[r2SCAN+rVV10] ZnTeMoO6 in P21212, No. 18, freestanding sheet, 2-layer: electron affinity = 4.9 eV
[PBEsol] SnS (001) surface in P4/nmm, No. 129, d_slab = 5.7 Å: electron affinity = 3.2 eV; vs experiment: SnS (Pnma): electron affinity 3.65 eV (single crystal, 300 K, XPS and IPES)
[r2SCAN+D3(BJ)-ATM] In2Ba2O5 (001) surface in C2/m, No. 12, d_slab = 11.9 Å: electron affinity = 3.2 eV
[vdW-DF2] Sr3PbTe4 in P4/mmm, (110) surface, 13.1 Å film: electron affinity = 3.2 eV
[rSCAN] SnPbSSe (10-10) surface in R-3m, No. 166, d_slab = 4.8 Å (remark: doubtful: a label or description may not fit the structure that was computed): electron affinity = 4.2 eV
[PBEsol] Sr5N2S2 (010) surface in C2/m, No. 12, d_slab = 4.9 Å: electron affinity = 2.3 eV
[TPSS] rock salt AgCl (001) surface in Fm-3m, No. 225, d_slab = 16.3 Å: electron affinity = 4.3 eV; vs experiment: AgCl (Fm-3m): electron affinity 3 eV
[AM05] HfTeSe4, point defect S_Se (next to 2 Hf and 1 Te) in a sheet, on 1 of 24 sublattice sites: electron affinity = 4.6 eV
[TM] RbMgCrBr6, (11-20) film, about 10 Å thick: electron affinity = 5.2 eV
[TPSS] TiZr2HfS8 in P2, No. 3, freestanding sheet, 2-layer: electron affinity = 5.5 eV
[LDA] Hg2MgSe3 (100) surface in Imm2, No. 44, d_slab = 4.3 Å: electron affinity = 4.1 eV
[LDA] Ga2CaSiN4 (100) surface in I-42m, No. 121, d_slab = 7.4 Å: electron affinity = 5.4 eV
[r2SCAN] RbLiTeCl6 in P312, (11-20) surface, 6.6 Å film: electron affinity = 5.0 eV
[HSE06] ordered In0.2Ga0.8Sb (010) surface in Imm2, No. 44, d_slab = 10.9 Å: electron affinity = 3.7 eV
[SCAN] PdN2O6, neutral O vacancy (site 1 of 3) in a sheet, 36-atom cell (remark: doubtful): electron affinity = 5.3 eV
[optB88-vdW] SnGe3 in Cmcm, (001) surface, 8.3 Å film, hydrogen-capped: electron affinity = 4.2 eV
[PBEsol+D3(BJ)] Ga3TeSeS in Cm, sheet, 1 layer (remark: doubtful): electron affinity = 3.8 eV
[HISS] CoLaN3 (010) surface in C2/m, No. 12, d_slab = 4.0 Å: electron affinity = 2.1 eV
[HSE06+D3(BJ)] Sc2Sb2Se3Te3 in Cm, No. 8, freestanding sheet, 1L (remark: doubtful): electron affinity = 4.0 eV
[r2SCAN+D3(BJ)] CuLi5O4 (100) surface in P-1, No. 2, d_slab = 9.9 Å: electron affinity = 3.1 eV
[BEEF-vdW] MnPbAg2Cl6 (11-20) surface in R-3, No. 148, d_slab = 13.3 Å: electron affinity = 4.3 eV
[r2SCAN+D3(BJ)] TaNaOCl4 in C2/m, No. 12, freestanding sheet, 2-layer (remark: doubtful: the cells may differ in a second way, such as a distortion that only some of them made, so their differences needn't come from the stated change): electron affinity = 4.8 eV
[PBEsol] RaAg2SnSe4 in I222, (010) surface, 11.3 Å film: electron affinity = 4.1 eV
[r2SCAN] LaBS3 (100) surface in P21/m, No. 11, d_slab = 20.1 Å: electron affinity = 3.9 eV